orthorhombic MnAl6; MGGAC; density of states within about 0.4 eV of the Fermi level: 0.245 states/eV per atom